{"compound": "F⁻-induced rupture of the Si–Si bond in the model SiGe cluster SiF₃-Si(SiH₃)₂GeH₃ in water", "system": "3 additional explicit water molecules, 1 M etchant, associative mechanism", "method": "ωB97M-V/SMD//B3LYP-D4", "remark": "this method missed its lab check; the vibrations don't confirm a saddle", "electronic energy of the third transition state relative to the separated reactants (Si-Si breaks) [kJ/mol]": -62.4}